## the aqueous cleavage of the Si-F bond of Si(SiH3)3-F (a cluster model of silicon after a halogen's etch) by water (helped by NH4⁺), 3 further explicit waters, etchant at 1 mol/L, direct path with no adduct
LC-ωPBE-D3(BJ)/SMD//B3LYP-D4 results
remark: this method missed its lab check
Gibbs energy of the reactant complex relative to the separated reactants (25 °C): 25.6 kJ/mol
Gibbs energy of the transition state relative to the separated reactants (Si-O forms, Si-F breaks and 4 H transfers, 25 °C): 76.0 kJ/mol
Gibbs energy of the product complex relative to the separated reactants (25 °C): 33.9 kJ/mol

## SiO<sub>2</sub>/4H-SiC(11-20) interface, Si atom (bonded to 4 C at 1.78 to 1.90 Å; bonded to the added C; 5.1 Å into the 4H-SiC from the interface) at interstitial C (charge 0; spin moment 2 μB; 6.4 Å into the 4H-SiC from the interface) in a stack
HSE06 ΔSCF results
remark: atoms' shifts narrowly missed their lab check; one small model of the interface; the mean of any spin-split line; the frozen core made Si's shifts 12% too large in test molecules
core-level Si 2p binding-energy shift (relative to the mean line inside the 4H-SiC without the defect): -0.34 eV